First-principles data

When tetragonal Al2 Ca1 Se4 [I422] is calculated with PET-OMat-S+D3(BJ) (machine-learned potential), the bulk modulus is 38 GPa.

When tetragonal Au2 Nb2 W1 [I4/mmm] is calculated with DFT (PBEsol), the bulk modulus is 222 GPa.

We ran PET-OMAD-S (machine-learned potential) on SrMgAu2Ge2 [P-3m1] and found that its bulk modulus is 71 GPa.

We ran DFT (PBEsol) on rhombohedral Cs1 S1 Sc1 Se1 [R3m] and found that its bulk modulus is 46 GPa.

We ran DFT (PBEsol) on tetragonal C1 Hf2 N2 Nb1 [I4/mmm] and found that its bulk modulus is 286 GPa.

When HfTaNi6 [P-6m2] is calculated with DFT (PBEsol), the bulk modulus is 226 GPa.

When hexagonal Al6 Ni1 Zn2 [P-62m] is calculated with HISS, the bulk modulus is 91 GPa.

We ran N12 on tetragonal Ca1 F1 H2 Rb1 [P4/mmm] and found that its bulk modulus is 32 GPa.

When cubic Hf3 Mg1 O4 [Pm-3m] is calculated with MACE-MPA-0 (machine-learned potential), the bulk modulus is 325 GPa.

We ran PET-OMAD-S (machine-learned potential) on orthorhombic Ga1 H2 K1 [Cmcm] and found that its bulk modulus is 19 GPa.

We ran PET-OMAD-S (machine-learned potential) on cubic ordered ScSe0.75S0.25 [Pm-3m] and found that its bulk modulus is 93 GPa.

We ran SOGGA on rhombohedral Cs2 K2 P2 Zn1 [R-3m] and found that its bulk modulus is 15 GPa.

We ran MACE-MPA-0 (machine-learned potential) on rhombohedral O12 Sc6 Ta1 [R-3] and found that its bulk modulus is 160 GPa.

We ran DFT (PBEsol) on ScMgPd6 [P4/mmm] and found that its bulk modulus is 159 GPa.

When tetragonal Ag4 Te4 Ti1 [I-42m] is calculated with PET-OMAD-S+D3(BJ) (machine-learned potential), the bulk modulus is 55 GPa.

We ran DFT-LDA on cubic In1 La3 S1 [Pm-3m] and found that its bulk modulus is 60 GPa.

We ran SevenNet-l3i5 (machine-learned potential) on MgY2GeO6 [R-3] and found that its bulk modulus is 124 GPa.

We ran MACE-MPA-0 (machine-learned potential) on orthorhombic C2 Nb2 V1 [Immm] and found that its bulk modulus is 255 GPa.

When tetragonal O8 Si2 Ta1 Y1 [I-4m2] is calculated with PET-OMAD-S (machine-learned potential), the bulk modulus is 211 GPa.

When triclinic Ca4 N4 Sn1 [P-1] is calculated with PET-OMat-S (machine-learned potential), the bulk modulus is 84 GPa.

We ran HSE06 hybrid DFT on monoclinic Ca1 N1 Sb1 [P21/m] and found that its bulk modulus is 58 GPa.

We ran HSE06 hybrid DFT on rhombohedral F6 P1 Tl1 [R-3] and found that its bulk modulus is 12 GPa.

We ran DFT (PBEsol) on TaTiSi [Fmmm] and found that its bulk modulus is 188 GPa.

When orthorhombic Cs2 In1 P1 [Amm2] is calculated with PET-MAD-S 1.6 (machine-learned potential), the bulk modulus is 18 GPa.

We ran BEEF-vdW on tetragonal Ba1 La3 [P4/mmm] and found that its bulk modulus is 20 GPa.

We ran DFT (PBEsol) on trigonal I6 Rb1 Sb1 Zn1 [P312] and found that its bulk modulus is 11 GPa.

We ran DFT (PBEsol) on BaRh2GeAs [I4mm] and found that its bulk modulus is 79 GPa.

We ran DFT (PBEsol) on Mg4RhAu [P4/mmm] and found that its bulk modulus is 69 GPa.

We ran N12 on cubic Mg1 N1 Zr3 [Pm-3m] and found that its bulk modulus is 137 GPa.

We ran PET-OMat-S (machine-learned potential) on rhombohedral C1 Ge1 Y2 [R-3m] and found that its bulk modulus is 78 GPa.

We ran HSE06 hybrid DFT on rhombohedral C2 Si1 Ti1 [R3m] and found that its bulk modulus is 200 GPa.

When KCdP [P63/mmc] is calculated with PET-OMAD-S (machine-learned potential), the bulk modulus is 31 GPa.